Calculated properties

Compound & Space group & Case & Functional & Result \\
\hline
monoclinic MoO₂I₂ & C2/c, no. 15 & external pressure of 6 GPa & optB88-vdW & electronic density of states near the Fermi level (within about 0.2 eV) 0.151 states/eV per atom \\
tetragonal Cs₃AgAuCl₂Br₃ & I4mm, no. 107 & - & rMS-RPBEl & enthalpy of formation -1.11 eV per atom \\